r2SCAN+rVV10 run on monoclinic Cs2GaAlSe4 [C2] finished: electron density of states mass = 0.83 m_e, effective density of conduction states at 300 K = 1.9e+19 per cm³, distance to the next conduction band = 0.72 eV, hole mass = 1.8 m_e, hole density of states mass = 3.1 m_e, effective density of valence states at 300 K = 1.4e+20 per cm³
r²SCAN run on monoclinic Na2CeMgS4 [P2/m] finished: electron density of states mass = 39 m_e, effective density of conduction states at 300 K = 6e+21 per cm³, distance to the next conduction band = 0.00 eV, hole mass = 2.4 m_e, hole density of states mass = 7.3 m_e, effective density of valence states at 300 K = 5e+20 per cm³
r2SCAN+rVV10 run on orthorhombic Rb2PtTeSe [Imm2] finished: electron density of states mass = 2.1 m_e, effective density of conduction states at 300 K = 7.6e+19 per cm³, distance to the next conduction band = 2.01 eV, hole mass = 1.2 m_e, hole density of states mass = 4.5 m_e, effective density of valence states at 300 K = 2.4e+20 per cm³
r2SCAN+rVV10 run on rhombohedral SrCaY4S8 [R3m] finished: electron density of states mass = 1.0 m_e, effective density of conduction states at 300 K = 2.6e+19 per cm³, distance to the next conduction band = 0.00 eV, hole mass = 1.7 m_e, hole density of states mass = 5.2 m_e, effective density of valence states at 300 K = 2.9e+20 per cm³
r²SCAN run on tetragonal ScMoO4Cl [P4/nmm] finished: electron density of states mass = 1.6 m_e, effective density of conduction states at 300 K = 5.2e+19 per cm³, distance to the next conduction band = 0.76 eV, hole mass = 2.7 m_e, hole density of states mass = 5.7 m_e, effective density of valence states at 300 K = 3.4e+20 per cm³
r²SCAN run on monoclinic CsNaZn3O4 [Cm] finished: electron density of states mass = 0.30 m_e, effective density of conduction states at 300 K = 4.1e+18 per cm³, distance to the next conduction band = 3.36 eV, hole mass = 3.4 m_e, hole density of states mass = 4.5 m_e, effective density of valence states at 300 K = 2.4e+20 per cm³
r²SCAN run on rhombohedral CsBa2ReO6 [R-3] finished: electron density of states mass = 2.8 m_e, effective density of conduction states at 300 K = 1.2e+20 per cm³, distance to the next conduction band = 0.24 eV, hole mass = 3.0 m_e, hole density of states mass = 6.3 m_e, effective density of valence states at 300 K = 4e+20 per cm³
r²SCAN run on triclinic Gd2W4O15 [P-1] finished: electron density of states mass = 11 m_e, effective density of conduction states at 300 K = 8.8e+20 per cm³, distance to the next conduction band of its spin = 0.01 eV, hole mass = 13 m_e, hole density of states mass = 12 m_e, effective density of valence states at 300 K = 1e+21 per cm³